trigonal Zr3SnSTe7 [P3m1, No. 156] was studied in DFT (LDA), where its volume equals 27.7 Å^3/atom.